We ran DFT-r2SCAN on KUO3Br in No. 63 and found that its calculated least direct gap is 2.02 eV and its calculated band gap with spin-orbit coupling is 1.55 eV.
When CaSbO2Br in P21/m is calculated with r2SCAN shifted to the HSE06 gap, the refractive index at long wavelengths is 1.98, the electronic permittivity is 3.90, the refractive index at 589 nm is 2.03, the birefringence at long wavelengths is 0.102, the birefringence at 589 nm is 0.117 and the Abbe number is 26.
When TcRu3 in P63/mmc is calculated with DFT-r2SCAN, the colour CIELAB (L*) is 86, the colour CIELAB (a*) is -2, the colour CIELAB (b*) is -3 and the colour CIELAB (C*) is 3.
We ran r2SCAN+rVV10 on BaSr2Bi2 in No. 164 and found that its electron density of states mass is 1.4 m_e, its effective density of conduction states at 300 K is 4.1e+19 per cm³, its distance to the next conduction band is 0.60 eV, its hole mass is 0.67 m_e, its hole density of states mass is 1.6 m_e and its effective density of valence states at 300 K is 4.9e+19 per cm³.
We ran DFT-r2SCAN on Er2Mn3Si5 in No. 128 and found that its interband ε2 (0.5 eV) is 46, its interband ε2 (0.75 eV) is 33, its interband ε2 (1 eV) is 31, its interband ε2 (1.25 eV) is 27, its interband ε2 (1.5 eV) is 23 and its interband ε2 (2 eV) is 20.
When La2PtTe in R3m is calculated with r2SCAN+rVV10, the energy of formation is -1.47 eV per atom.
We ran DFT-r2SCAN on NbFe4Si2 in No. 136 and found that its energy of formation is -0.25 eV per atom.
When Bi2ZnCrO6 in No. 1 is calculated with DFT-HSE06, the sizes of the largest moments within atomic spheres (Cr) is 1.64 μB.